{"formula": "titanium aluminide (TiAl)", "sg": "No. 123", "case": "V_Al–Br complex, Br coordinated by 8 Ti and 4 Al", "xc": "r²SCAN", "remark": "run without spin, though r2SCAN would give the crystal moments", "Br Bader charge [e]": -1.04, "volume of the Br atom's Bader basin [Å³]": 22.6}